1. RuOF in Pmn2₁, no. 31, transition: Néel: r2SCAN linear response mean-field Néel temperature by linear response 79 K, Curie-Weiss temperature by linear response -36 K, magnon bandwidth by linear response 97 meV, magnon speed by linear response 38.9 km/s
2. FeSbO4 in I41md, transition: Néel: r2SCAN linear response mean-field Néel temperature by linear response 481 K, Curie-Weiss temperature by linear response -657 K, magnon bandwidth by linear response 53 meV
3. Cs₃Co₂Fe₃O₁₀ in C2, no. 5: r2SCAN linear response, mean field mean-field Néel temperature by linear response 2254 K
4. Na5Co2S4Br in I4mm: r2SCAN linear response, mean field mean-field Néel temperature by linear response 490 K
5. Tl₄Cu₂Fe₄O₉ in P1̄, no. 2, transition: Néel: PBE+U linear response, mean field mean-field Néel temperature by linear response 1164 K
6. Sr2MnTcO5 in Ima2, transition: Néel: r2SCAN+U linear response mean-field Néel temperature by linear response 901 K, Curie-Weiss temperature by linear response -510 K, magnon bandwidth by linear response 218 meV, magnon speed by linear response 25.0 km/s
7. perovskite potassium trifluoronickelate in Pm3̄m, no. 221, transition: Néel: r2SCAN+U linear response mean-field Néel temperature by linear response 273 K, Curie-Weiss temperature by linear response -282 K, magnon bandwidth by linear response 73 meV, magnon speed by linear response 25.8 km/s; vs experiment: Curie-Weiss temperature = -851 K (fit above 650 K)
8. BaNi₂F₆ in Fm3̄m, no. 225: r2SCAN linear response, mean field mean-field Néel temperature by linear response 413 K
9. Tl₂NiPdF₆ in P4/mmm, no. 123, transition: Néel: PBE+U linear response, mean field mean-field Néel temperature by linear response 717 K
10. iron(IV) fluoride (FeF₄) in I4/mmm, no. 139: r2SCAN linear response, mean field mean-field Néel temperature by linear response 105 K
11. Rb₂FeCl₄ in I4/mmm, no. 139, transition: Néel: r2SCAN+U linear response mean-field Néel temperature by linear response 143 K, Curie-Weiss temperature by linear response -150 K, magnon bandwidth by linear response 19 meV
12. Na₂CoS₂ in Ibam, no. 72: r2SCAN linear response mean-field Néel temperature by linear response 474 K
13. α-molybdenum(III) chloride in C2/m, no. 12: r2SCAN linear response, mean field mean-field Néel temperature by linear response 286 K
14. LiNbO3-type FeScO3 in R3c: r2SCAN linear response, mean field mean-field Néel temperature by linear response 857 K
15. Cu₃Fe₅S₈ in Pmc2₁, no. 26: r2SCAN linear response, mean field mean-field Néel temperature by linear response 1411 K
16. Rb2CoPtF6 in P4/mmm: r2SCAN linear response, mean field mean-field Néel temperature by linear response 644 K
17. zinc-blende manganous sulfide: r2SCAN linear response, mean field mean-field Néel temperature by linear response 389 K
18. barium iron arsenide (BaFe₂As₂) in I4/mmm, no. 139: r2SCAN linear response, mean field mean-field Néel temperature by linear response 438 K
19. CuFeSeS in Cmm2, transition: Néel: r2SCAN linear response mean-field Néel temperature by linear response 1852 K, Curie-Weiss temperature by linear response -2161 K, magnon bandwidth by linear response 232 meV, magnon speed by linear response 92.6 km/s
20. β-sodium ferrite, transition: Néel: r2SCAN linear response mean-field Néel temperature by linear response 1522 K, Curie-Weiss temperature by linear response -1442 K, magnon bandwidth by linear response 173 meV, magnon speed by linear response 51.9 km/s
21. BaMnCl5 in Pmmm: r2SCAN linear response, mean field mean-field Néel temperature by linear response 270 K
22. KNiCoF₆ in P2/m, no. 10: r2SCAN linear response, mean field mean-field Néel temperature by linear response 487 K
23. rhombohedral bismuth iron oxide, transition: Néel: r2SCAN linear response, mean field mean-field Néel temperature by linear response 903 K
24. LiCuFe₂O₄ in Pm, no. 6: r2SCAN linear response, mean field mean-field Néel temperature by linear response 1206 K
25. LiNi₂FeO₄ in I4/mmm, no. 139, transition: Néel: r2SCAN linear response, mean field mean-field Néel temperature by linear response 647 K
26. barium monoferrite (BaFe₂O₄) in Pmna, no. 53: r2SCAN linear response, mean field mean-field Néel temperature by linear response 1380 K
27. BaOs₂O₆ in Amm2, no. 38: r2SCAN linear response, mean field mean-field Néel temperature by linear response 1273 K
28. TlFeO₂ in R3̄c, no. 167, transition: Néel: r2SCAN linear response, mean field mean-field Néel temperature by linear response 1498 K
29. BaFe₂OS₂ in Pmmn, no. 59, transition: Néel: r2SCAN linear response, mean field mean-field Néel temperature by linear response 849 K
30. K₂CoPdF₆ in P4/mmm, no. 123: r2SCAN linear response, mean field mean-field Néel temperature by linear response 875 K
31. CsCoO₂ in I4̄2d, no. 122: r2SCAN linear response, mean field mean-field Néel temperature by linear response 855 K
32. Na₂MnN₂ in Ibam, no. 72: r2SCAN linear response, mean field mean-field Néel temperature by linear response 1685 K